Calculated properties

crystal, case, theory, remark, bond length Si-H (q = 0) [Å], harmonic Si–H stretching wavenumber in charge state 0 [1/cm], "Si-H stretch wavenumber with anharmonic correction, charge 0 [1/cm]", harmonic Si-D stretch wavenumber at charge state 0 [1/cm], anharmonic Si-D stretch wavenumber at charge state 0 [1/cm]
a regular Si-Si bond with added 2 H near the interface of SiO2 on Si(001) (model 2), 1.9 Å into the Si from interface 1, r2SCAN, one site in one model; the defect moves or rebonds away from this site; this method missed its lab check, 1.490, 2170, 2097, 1561, 1524